CsRbTeSe (space group P3m1) / DFT-HSE06 / calculated energy band gap: 1.48 eV
Mg6Pd2Au (space group P42/mnm) / DFT-r2SCAN / Drude plasma energy ħΩ_p: 5.29 eV / rms electron group velocity at E_F: 8.38 ×10⁵ m/s / λ × ρ_0: 15.5 ×10⁻¹⁶ Ω m² / smallest principal plasma frequency: 5.02 eV / highest plasma frequency ω_p in any direction: 5.79 eV / ρ_0λ along the best axis: 13.1 ×10⁻¹⁶ Ω m²
NdTb3S6 (space group P2_1/m) / DFT-r2SCAN (remark: 4f levels left out) / calculated minimum direct band gap: 1.34 eV
Na3LiF4 (space group Cmmm) / r2SCAN shifted to the HSE06 gap / direct optical absorption onset E_onset at 1 μm⁻¹: 9.01 eV / calculated absorption onset relative to the band gap: 0.00 eV / direct optical absorption onset E_onset at 10 μm⁻¹: 9.33 eV / direct contribution to the absorption coefficient at 589 nm: 0.00 per μm / maximum theoretical PV efficiency for a 0.5-micrometer-thick absorber (direct absorption only): 0.0 %
WMn3Pt12 (space group P4/mmm) / DFT-r2SCAN / electronic DOS at the Fermi energy: 0.69 per eV per atom
Ba2Au4Ga3Si (space group P-4m2) / DFT-r2SCAN / closest Au–Ga contact distance: 2.63 Å / closest Au–Si contact distance: 2.63 Å / closest Ba–Ga contact distance: 3.46 Å
Ag4AuF5 (space group Immm) / DFT-r2SCAN / 44 component of the elastic stiffness tensor in Voigt notation: 4.1 GPa / 55 component of the elastic stiffness tensor in Voigt notation: 3.4 GPa / 66 component of the elastic stiffness tensor in Voigt notation: 21.6 GPa
SmCrS3 (space group Pnma) / DFT-r2SCAN / b-axis hole effective mass: 0.35 m₀ / hole eff. mass (a direction): 0.49 m₀ / hole effective mass along the c axis: 2.5 m₀
La2Ni2Sn (space group Cmmm) / DFT-r2SCAN / formation enthalpy: -0.52 eV per atom
Cu6Zn5Ge (space group P2/m) / DFT-r2SCAN / closest Cu–Zn contact distance: 2.54 Å / closest Cu–Ge contact distance: 2.57 Å
Ru6ZnGa5 (space group Cmmm) / DFT-r2SCAN / Drude plasma energy ħΩ_p: 6.47 eV / rms electron group velocity at E_F: 5.26 ×10⁵ m/s / λ × ρ_0: 7.16 ×10⁻¹⁶ Ω m² / smallest principal plasma frequency: 6.22 eV / highest plasma frequency ω_p in any direction: 6.67 eV / ρ_0λ along the best axis: 6.83 ×10⁻¹⁶ Ω m²
Sc6Pd5In (space group Immm) / DFT-r2SCAN / number of electrons in occupied 3d states per Sc atom: 1.7 / mean energy of the filled scandium 3d states measured from the Fermi level: -2.26 eV / number of electrons in occupied 4d states per Pd atom: 9.3 / mean energy of the filled palladium 4d states measured from the Fermi level: -3.60 eV / number of electrons in occupied 5s states per In atom: 1.3 / mean energy of the filled indium 5s states measured from the Fermi level: -6.12 eV
Sr2TaMoO6 (space group P2_1/c) / r2SCAN+U / K_0: 171 GPa
Dy2Y2BICl4 (space group C2/m) / r2SCAN+rVV10 / formation enthalpy: -1.86 eV per atom
Co3RuIr4 (space group P4/mmm) / DFT-r2SCAN / magnitude of the Co spin magnetic moment with spin-orbit coupling: 1.94 μB / magnitude of the Ru spin magnetic moment with spin-orbit coupling: 0.21 μB / total spin magnetization with SOC: 2.24 μB per formula unit
K6NiCl8 (space group Fm-3m) / r2SCAN+U+rVV10 / principal component of the electric field gradient at the potassium site: 1.82 ×10²¹ V/m² / electric field gradient asymmetry η at the potassium nucleus: 0.59 / magnitude of the K quadrupole coupling constant: 2.66 MHz / highest K NQR frequency: 1.40 MHz / principal component of the electric field gradient at the nickel site: 0.00 ×10²¹ V/m²
NiRhAl2 (space group Pmma) / DFT-r2SCAN / ratio of absorption cross-section to particle volume for a small sphere suspended in water at wavelengths of 400 to 700 nm: 24 μm²/μm³ / ratio of absorption cross-section to particle volume for a small sphere suspended in water at wavelengths of 700 to 1350 nm: 5.9 μm²/μm³
CsAuAl2Br8 (space group R-3) / r2SCAN+rVV10 / mean net atomic charge of Cs from Bader analysis: 0.86 e / mean net atomic charge of Au from Bader analysis: 0.38 e / mean net atomic charge of Al from Bader analysis: 2.35 e / mean net atomic charge of Br from Bader analysis: -0.74 e
Ca3AgIn3Sn2 (space group P-62m) / DFT-r2SCAN / ratio of absorption cross-section to particle volume for a small sphere suspended in water at wavelengths of 400 to 700 nm: 14 μm²/μm³ / ratio of absorption cross-section to particle volume for a small sphere suspended in water at wavelengths of 700 to 1350 nm: 4.0 μm²/μm³
BiCuW2O8 (space group P-1) / r2SCAN shifted to the HSE06 gap / refractive index in the long-wavelength limit: 2.37 / ε_inf: 5.64 / real part of the complex refractive index at 589 nm: 2.56 / Δn (long-wavelength limit): 0.335 / double refraction for 589 nm light: 0.484 / direct optical absorption onset E_onset at 1 μm⁻¹: 2.56 eV
Gd4Zr3O12 (space group P-1) / DFT-r2SCAN / mean Bader atomic volume of gadolinium: 14.3 Å^3 / mean Bader atomic volume of zirconium: 10.5 Å^3 / mean Bader atomic volume of oxygen: 14.1 Å^3
La2AlCrS6 (space group P2_1/c) / DFT-r2SCAN / J_s: 0.17 T
ZrPt2Zn (space group Fm-3m) / DFT-r2SCAN / mean Bader atomic volume of zirconium: 12.0 Å^3 / mean Bader atomic volume of platinum: 21.2 Å^3 / mean Bader atomic volume of zinc: 11.8 Å^3
VPdAu2 (space group P2_1/m) / DFT-r2SCAN / net magnetic moment μ: 0.00 μ_B/atom